tetragonal BeCa₃N₂O in #123 by DD-r2SCANH -> computed smallest valence-to-conduction band gap at the same k-point 2.994 eV
K2ZnO2 in I4/mmm by HSE -> crystal density 2.822 g cm⁻³, average distance from each atom to its closest neighbor 2.124 Å, length of lattice vector a 3.936 Å, unit cell dimension c 13.34 Å, mean distance between the potassium site and the 5 closest atoms 2.795 Å [experimental value: K2ZnO2 (Ibam): density 3.45 g/cm³ (single crystal, X-ray density)]
monoclinic TaLaBa₂O₆ in #12, -3% equibiaxial strain in (001), other strain components zero by r2SCAN+D3(BJ) -> strain-induced change in total energy 27.68 meV per atom, mean biaxial stress (tension positive) -9.795 GPa
CuGePSe in R3m by LDA -> E_form -0.15 eV per atom